Computed values

Formula, System, Method, Remark, [E(slab + n H2O) − E(bare slab) − n E(H2O)]/n [eV]
"t-Hf0.5Zr0.5O2 (112) slab in vacuum (P42/nmc, 8 cation layers)", "indexed on a 3.6 × 3.6 × 5.2 Å cell, Hf and Zr in alternate planes, with 5 H2O taken up on each face per 37 Å² cell", r2SCAN on r2SCAN+rVV10 geometries, "the same calculation in r2SCAN+rVV10 missed its lab check; it may have no barrier to the lower form; rough, as the bare film leaves this phase; only metastable", -1.075